## trigonal Ba3Ti2PbO9 (P-3m1), neutral Pb on the Ti site (PbTi), 30-atom supercell, referenced to the pure elements
optB88-vdW results
remark: doubtful: it includes the strain energy of another functional's geometry
formation energy: 9.20 eV

## Y5Ir2Sb (Fmmm), neutral Y vacancy (3-fold site), 32-atom cell, from the pure elements
HSE results
remark: doubtful: it includes the strain energy of another functional's geometry
formation energy: 2.70 eV

## trigonal HfPtTe4 (P-3m1), neutral vacancy on the Pt sublattice (VPt), 24-atom supercell, referenced to the pure elements
MACE-MPA-0 (machine-learned potential) results
remark: doubtful: it includes the strain energy of another functional's geometry
formation energy: 2.55 eV

## Ge2O3, neutral vacancy on the Ge sublattice (VGe) (3-fold site) in a sheet, germanium-rich, 30 atoms/cell
PET-MAD-S 1.6+D3(BJ) (machine-learned potential) results
formation energy: 3.63 eV

## Ti5Co3 (P63/mcm), neutral O interstitial, 32-atom cell, Ti-rich
r²SCAN results
formation energy: -5.97 eV

## monoclinic In7GaP6Sb2 (Cm), neutral vacancy on the P sublattice (VP) (site 4 of 4), 32-atom supercell, referenced to the pure elements
HSE results
remark: doubtful: it includes the strain energy of another functional's geometry
formation energy: 2.83 eV

## rhombohedral ZrTiPt2Si2 (R3m), neutral vacancy on the Pt sublattice (VPt) (next to 4 Si, 1 Ti and 3 Zr), 24-atom supercell, referenced to the pure elements
HSE results
remark: doubtful: it includes the strain energy of another functional's geometry
formation energy: 3.24 eV

## tetragonal Ti3NbPt12 (P4/mmm), neutral Ti on the Pt site (TiPt) (site 2 of 5), 32-atom supercell, referenced to the pure elements
GGA-PBEsol results
formation energy: -0.89 eV

## Sr2OsH6 (Fm-3m), neutral Os interstitial, 72-atom cell, from the pure elements
HSE results
remark: doubtful: it includes the strain energy of another functional's geometry
formation energy: 4.31 eV

## cubic Sr3AlO (Pm-3m), neutral vacancy on the Sr sublattice (VSr), 40-atom supercell, referenced to the pure elements
r²SCAN+D4 results
remark: doubtful: it includes the strain energy of another functional's geometry
formation energy: 1.92 eV

## tetragonal BaAgCuSb2 (P4/nmm), neutral vacancy on the Sb sublattice (VSb) (4-fold site), 30-atom supercell, referenced to the pure elements
MACE-MPA-0 (machine-learned potential) results
formation energy: 0.78 eV

## orthorhombic ordered CdS0.4Te0.6 (Imm2), neutral vacancy on the Te sublattice (VTe) (site 1 of 2), 30-atom supercell, referenced to the pure elements
HSE results
remark: doubtful: it includes the strain energy of another functional's geometry
formation energy: 2.75 eV

## trigonal LaCoZn (P31m), neutral interstitial Ar atom (Ar_i), 27-atom supercell, referenced to the pure elements
OFR2 results
remark: doubtful: it includes the strain energy of another functional's geometry
formation energy: 3.25 eV

## monoclinic MgCdZnS3 (Cm), neutral Mg on the Cd site (MgCd), 36-atom supercell, referenced to the pure elements
r²SCAN results
formation energy: -1.66 eV

## LiH2N, neutral vacancy on the Li sublattice (VLi) in a sheet, 48-atom supercell, referenced to the pure elements
LAK results
remark: doubtful: it includes the strain energy of another functional's geometry
formation energy: 3.37 eV

## tetragonal ordered In0.625Ga0.375Te (I4/mmm), neutral Te on the Ga site (TeGa) (site 1 of 2), 32-atom supercell, referenced to the pure elements
MS-B86bl results
remark: doubtful: it includes the strain energy of another functional's geometry
formation energy: 0.38 eV